First-principles data

We ran r2SCAN on Ca3Ge4 (P6_3/m) and found that its electron density-of-states effective mass is 3.1 m_e, its effective DOS Nc (T = 300 K) is 1.4e+20 per cm³, its energy separation to the next conduction band is 0.00 eV, its effective mass of a hole (m*h) is 1.3 m_e, its effective hole mass for density of states calculations is 3.8 m_e and its valence band effective density of states Nv at 300 K is 1.8e+20 per cm³.
When RbNaFe2Br8 (C2/m) is calculated with r2SCAN+U+rVV10, the electron density-of-states effective mass is 25 m_e, the effective DOS Nc (T = 300 K) is 3.1e+21 per cm³, the energy offset of the next same-spin conduction band is 0.00 eV, the effective mass of a hole (m*h) is 4.3 m_e, the effective hole mass for density of states calculations is 5.2 m_e and the valence band effective density of states Nv at 300 K is 3e+20 per cm³.